Computed values

r2SCAN+rVV10 run on SiO2 (amorphous, surface OH: 4.1 nm⁻²), band of the O-H stretch of hydrogen-bonded OH bonded to Si (the 3rd highest in wavenumber of 3 such; one mode per cell) at the reacting site after the step O-H* + SiMe3(OEt) → O-SiMe2(OEt)* + CH4, lateral cell size 1.5 nm² (remark: one small patch, and a learned potential made the glass; the product may have lower forms) finished: mean length of the stretching bonds = 0.989 Å, Cartesian force constant between the bond's two atoms (along the bond) = 36.8 eV/Å², hydrogen-bond length from H to O = 1.69 Å